{"formula": "Ge_1/α-Al2O3(0001) (adatom on the bare support)", "xc": "transition-state theory on PBEsol with r²SCAN+rVV10's prefactor", "remark": "the same calculation in r2SCAN+rVV10 missed its lab check on barriers", "per-path rate constant for hopping in the lowest-barrier direction at 25 °C [s⁻¹]": 840000, "per-path rate constant for hopping in the lowest-barrier direction at 100 °C [s⁻¹]": 1.6e+07, "per-path rate constant for hopping in the lowest-barrier direction at 250 °C [s⁻¹]": 4.7e+08, "per-path rate constant for hopping in the lowest-barrier direction at 400 °C [s⁻¹]": 3.1e+09}
{"formula": "a single W adatom on one layer of pseudomorphic Ru on Pt(111)", "xc": "transition-state theory on RPBE", "remark": "not checked against measurements; the adatom is metastable, as it's lower once it enters or rearranges the surface; the added element's arrangement is assumed; the prefactor is assumed, and may be tenfold off", "per-path rate constant for hopping in the lowest-barrier direction at 25 °C [s⁻¹]": 300000, "per-path rate constant for hopping in the lowest-barrier direction at 100 °C [s⁻¹]": 1.1e+07, "per-path rate constant for hopping in the lowest-barrier direction at 250 °C [s⁻¹]": 7.3e+08, "per-path rate constant for hopping in the lowest-barrier direction at 400 °C [s⁻¹]": 8e+09}
{"formula": "single Bi adatom on uncoated TiC(100)", "xc": "transition-state theory on RPBE with r²SCAN+rVV10's prefactor", "remark": "the same calculation in r2SCAN+rVV10 missed its lab check on barriers", "per-path rate constant for hopping in the lowest-barrier direction at 25 °C [s⁻¹]": 8.3e+08, "per-path rate constant for hopping in the lowest-barrier direction at 100 °C [s⁻¹]": 4e+09, "per-path rate constant for hopping in the lowest-barrier direction at 250 °C [s⁻¹]": 2.4e+10, "per-path rate constant for hopping in the lowest-barrier direction at 400 °C [s⁻¹]": 6.6e+10}
{"formula": "a single Mo adatom on Al(111) with Si in a quarter of its top layer", "xc": "transition-state theory on PBEsol with r²SCAN+rVV10's prefactor", "remark": "not checked against measurements; the adatom is metastable, as it's lower once it enters or rearranges the surface; the added element's arrangement is assumed", "per-path rate constant for hopping in the lowest-barrier direction at 25 °C [s⁻¹]": 3.5e-09, "per-path rate constant for hopping in the lowest-barrier direction at 100 °C [s⁻¹]": 7.2e-05, "per-path rate constant for hopping in the lowest-barrier direction at 250 °C [s⁻¹]": 5.9, "per-path rate constant for hopping in the lowest-barrier direction at 400 °C [s⁻¹]": 3100}
{"formula": "isolated Os adatom on Ir(100)", "xc": "transition-state theory on RPBE with r²SCAN+rVV10's prefactor", "remark": "the same calculation in r2SCAN+rVV10 missed its lab check on barriers", "per-path rate constant for hopping in the lowest-barrier direction at 25 °C [s⁻¹]": 3.2e-10, "per-path rate constant for hopping in the lowest-barrier direction at 100 °C [s⁻¹]": 7.8e-06, "per-path rate constant for hopping in the lowest-barrier direction at 250 °C [s⁻¹]": 0.78, "per-path rate constant for hopping in the lowest-barrier direction at 400 °C [s⁻¹]": 460}
{"formula": "a single Co adatom on two layers of pseudomorphic Re on Ru(0001)", "xc": "transition-state theory on r²SCAN+rVV10", "remark": "not checked against measurements; the added element's arrangement is assumed; only a scale, as the barrier is under 3 kT", "per-path rate constant for hopping in the lowest-barrier direction at 400 °C [s⁻¹]": 1.7e+11}
{"formula": "one Mn adatom on strained Cu(110) (ε_xx = ε_yy = +3%)", "xc": "transition-state theory on PBEsol with r²SCAN+rVV10's prefactor", "remark": "not checked against measurements; the adatom is metastable, as it's lower once it enters or rearranges the surface; only a scale, as the barrier is under 3 kT", "per-path rate constant for hopping in the lowest-barrier direction at 400 °C [s⁻¹]": 1.7e+11}
{"formula": "isolated Co adatom on Mo(110) with 25% Au in the top layer", "xc": "transition-state theory on PBEsol with r²SCAN+rVV10's prefactor", "remark": "not checked against measurements; functionals disagree on its spin; the added element's arrangement is assumed", "per-path rate constant for hopping in the lowest-barrier direction at 25 °C [s⁻¹]": 8e-07, "per-path rate constant for hopping in the lowest-barrier direction at 100 °C [s⁻¹]": 0.0043, "per-path rate constant for hopping in the lowest-barrier direction at 250 °C [s⁻¹]": 77, "per-path rate constant for hopping in the lowest-barrier direction at 400 °C [s⁻¹]": 17000}
{"formula": "isolated In adatom on the 4H SiC(0001) surface in which each top Si atom carries a single H", "xc": "transition-state theory on r²SCAN+rVV10", "remark": "this method missed its lab check on barriers; may depend on the cell and k-mesh; only a scale, as the barrier is under 3 kT", "per-path rate constant for hopping in the lowest-barrier direction at 25 °C [s⁻¹]": 2.7e+11, "per-path rate constant for hopping in the lowest-barrier direction at 100 °C [s⁻¹]": 3.3e+11, "per-path rate constant for hopping in the lowest-barrier direction at 250 °C [s⁻¹]": 4.1e+11, "per-path rate constant for hopping in the lowest-barrier direction at 400 °C [s⁻¹]": 4.7e+11}
{"formula": "single Ta adatom on monolayer h-BN under 3% of biaxial tension", "xc": "transition-state theory on PBEsol", "remark": "the same calculation in r2SCAN+rVV10 missed its lab check on barriers; the prefactor is assumed, and may be tenfold off", "per-path rate constant for hopping in the lowest-barrier direction at 25 °C [s⁻¹]": 1.8e+06, "per-path rate constant for hopping in the lowest-barrier direction at 100 °C [s⁻¹]": 4.6e+07, "per-path rate constant for hopping in the lowest-barrier direction at 250 °C [s⁻¹]": 2e+09, "per-path rate constant for hopping in the lowest-barrier direction at 400 °C [s⁻¹]": 1.8e+10}
{"formula": "isolated Ir adatom on Au(111)", "xc": "transition-state theory on RPBE with r²SCAN+rVV10's prefactor", "remark": "the same calculation in r2SCAN+rVV10 missed its lab check on barriers; functionals disagree on its spin; only a scale, as the barrier is under 3 kT", "per-path rate constant for hopping in the lowest-barrier direction at 250 °C [s⁻¹]": 1.6e+11, "per-path rate constant for hopping in the lowest-barrier direction at 400 °C [s⁻¹]": 2.9e+11}
{"formula": "a single Re adatom on bare MgO(100)", "xc": "transition-state theory on PBEsol with r²SCAN+rVV10's prefactor", "remark": "the same calculation in r2SCAN+rVV10 missed its lab check on barriers; assumes that the spin changes freely along the path", "per-path rate constant for hopping in the lowest-barrier direction at 25 °C [s⁻¹]": 15, "per-path rate constant for hopping in the lowest-barrier direction at 100 °C [s⁻¹]": 2900, "per-path rate constant for hopping in the lowest-barrier direction at 250 °C [s⁻¹]": 1.2e+06, "per-path rate constant for hopping in the lowest-barrier direction at 400 °C [s⁻¹]": 3.2e+07}